DFT results

formula; system; theory; remark; core-level O 1s binding-energy shift (relative to its element's mean in the defect-free film) [eV]
amorphous phase of In-Ga-Zn-O with 1:1:2 cation stoichiometry; "O atom (neighbours Ga at 1.84 Å (which has 4 O), Zn at 1.95 Å (4 O), In at 2.04 Å (5 O); 2.58 Å from the defect) at interstitial H (charge -1; as H on metal; nearest metals Zn at 1.7 Å, Ga at 1.7 Å, Zn at 2.6 Å, Ga at 3.2 Å and In at 3.3 Å)"; LAK ΔSCF on r²SCAN geometries; "not checked against measurements; a learned potential made the glass; usually not the lowest form at this charge; includes a lasting rearrangement of the glass; without the cell's charged background, about 0.2 eV higher per unit of positive charge"; -0.85